DFT results

crystal & symmetry & case & measured & theory & remark & result \\
\hline
tetragonal BaO3Ti & #99 & (110)-plane biaxial strain: -2.4%, cell clamped out of plane & unstrained BaO3Ti (P4mm): electronic permittivity 5.4, refractive index 2.4 (average index) & DFT-LDA & - & mean electronic dielectric constant ε_∞ 6.338; static refractive index n(0) averaged over directions 2.517 \\
ordered Si0.5Ge0.5 & #4 & - & - & DFT (PBEsol) & doubtful & mean electronic dielectric constant ε_∞ 28.93; static refractive index n(0) averaged over directions 5.379 \\
Ag3NbS2Te2 & #35 & - & - & DFT (r2SCAN) & - & mean electronic dielectric constant ε_∞ 5.848; static refractive index n(0) averaged over directions 2.418 \\
MgCdO2 & R3m & at 8 GPa & - & r2SCAN+D3(BJ) & doubtful & mean electronic dielectric constant ε_∞ 3.946; static refractive index n(0) averaged over directions 1.986 \\
C2KO2 & #12 & - & - & HLE16 & - & mean electronic dielectric constant ε_∞ 2.192; static refractive index n(0) averaged over directions 1.480 \\
Rb2LiGaF6 & Fm-3m & - & - & DFT-LDA & - & mean electronic dielectric constant ε_∞ 2.299; static refractive index n(0) averaged over directions 1.516; signed birefringence (n_ε − n_ω) 0.000 \\
AuCl2IK4 & #10 & - & - & DFT (r2SCAN) & - & mean electronic dielectric constant ε_∞ 2.777; static refractive index n(0) averaged over directions 1.666 \\
BHg2LiSe4 & #82 & (001)-plane biaxial strain: +3%, cell clamped out of plane & - & DFT (r2SCAN) & doubtful & mean electronic dielectric constant ε_∞ 8.915; static refractive index n(0) averaged over directions 2.986 \\
I6LaRb3 & #12 & - & - & DFT (r2SCAN) & - & mean electronic dielectric constant ε_∞ 2.905; static refractive index n(0) averaged over directions 1.704 \\
AuLaTe2 & #12 & - & - & DFT (PBEsol) & doubtful & mean electronic dielectric constant ε_∞ 14.79; static refractive index n(0) averaged over directions 3.845 \\
AgNaRb2Se4Ti & #21 & 8 GPa & - & DFT (PBEsol) & doubtful & mean electronic dielectric constant ε_∞ 6.130; static refractive index n(0) averaged over directions 2.476 \\
orthorhombic InO3Y & - & +0.75% shear deformation between [001] and [010] & - & SG4 & - & mean electronic dielectric constant ε_∞ 4.626; static refractive index n(0) averaged over directions 2.151 \\
C2CsO2 & #12 & - & - & HLE16 & - & mean electronic dielectric constant ε_∞ 2.331; static refractive index n(0) averaged over directions 1.527 \\
IrKS2 & #160 & - & - & DFT (PBEsol) & doubtful & mean electronic dielectric constant ε_∞ 8.951; static refractive index n(0) averaged over directions 2.992 \\
Ga2N6ScY3 & #156 & - & - & DFT (PBEsol) & doubtful & mean electronic dielectric constant ε_∞ 7.222; static refractive index n(0) averaged over directions 2.687 \\
KLaPbSeTe2 & #63 & - & - & DFT (PBEsol) & doubtful & mean electronic dielectric constant ε_∞ 8.423; static refractive index n(0) averaged over directions 2.902 \\
Al2MgS4 & #111 & - & - & r2SCAN+D3(BJ)-ATM & - & mean electronic dielectric constant ε_∞ 4.225; static refractive index n(0) averaged over directions 2.056; signed birefringence (n_ε − n_ω) -0.068 \\
PRhZr & #216 & - & - & DFT (PBEsol) & - & mean electronic dielectric constant ε_∞ 15.94; static refractive index n(0) averaged over directions 3.992; signed birefringence (n_ε − n_ω) 0.000 \\
Cs2AgCl7 & I4/mmm & +0.8% uniaxial strain along [001] & - & DFT (r2SCAN) & doubtful & mean electronic dielectric constant ε_∞ 4.709; static refractive index n(0) averaged over directions 2.170 \\
LiSrAs & P4/nmm & - & - & DFT (PBEsol) & doubtful & mean electronic dielectric constant ε_∞ 9.629; static refractive index n(0) averaged over directions 3.103 \\
GeHf2O8Sn & #119 & - & - & DFT (r2SCAN) & - & mean electronic dielectric constant ε_∞ 4.186; static refractive index n(0) averaged over directions 2.046; signed birefringence (n_ε − n_ω) 0.140 \\
C3F3LaO9Y2 & #38 & - & - & DFT (PBEsol) & - & mean electronic dielectric constant ε_∞ 3.338; static refractive index n(0) averaged over directions 1.827 \\
tetragonal YNbO4 & I41/a & - & - & DFT (PBEsol) & - & mean electronic dielectric constant ε_∞ 4.863; static refractive index n(0) averaged over directions 2.205; signed birefringence (n_ε − n_ω) -0.065 \\
GeLi2PbS3Se & #8 & under biaxial strain of -2% in the (010) plane & - & DFT (r2SCAN) & - & mean electronic dielectric constant ε_∞ 7.105; static refractive index n(0) averaged over directions 2.666 \\
BrCsF2 & #58 & 8 GPa & - & DFT (PBEsol) & - & mean electronic dielectric constant ε_∞ 3.137; static refractive index n(0) averaged over directions 1.771 \\
Lu2NbO8Ta & #82 & - & - & DFT (r2SCAN) & - & mean electronic dielectric constant ε_∞ 4.480; static refractive index n(0) averaged over directions 2.117; signed birefringence (n_ε − n_ω) -0.068 \\
BeHg3S4 & #215 & - & - & DFT (PBEsol) & doubtful & mean electronic dielectric constant ε_∞ 9.297; static refractive index n(0) averaged over directions 3.049 \\
Al4As3Sb & Pmm2 & - & - & DFT (PBEsol) & doubtful & mean electronic dielectric constant ε_∞ 10.37; directionally averaged lattice thermal conductivity κ_L at 300 K 36.17 W/(m·K); Tr(κ_L)/3 at 300 K with zero isotopic mass variance 36.54 W/(m·K); static refractive index n(0) averaged over directions 3.220 \\
Ba2MgP2 & #36 & - & - & DFT (r2SCAN) & - & mean electronic dielectric constant ε_∞ 7.508; static refractive index n(0) averaged over directions 2.740 \\
pyroxene-type BiGaO3 & - & +2.4% axial strain along [001] at fixed cross-section & - & r2SCAN+D4 & - & mean electronic dielectric constant ε_∞ 4.741; static refractive index n(0) averaged over directions 2.177 \\
BaO8P2Ti & #164 & - & - & LDA+U & - & mean electronic dielectric constant ε_∞ 3.496; static refractive index n(0) averaged over directions 1.870; signed birefringence (n_ε − n_ω) -0.055 \\
CsKSSb2Se3 & #1 & - & - & r2SCAN+D3(BJ)-ATM & - & mean electronic dielectric constant ε_∞ 5.080; static refractive index n(0) averaged over directions 2.254 \\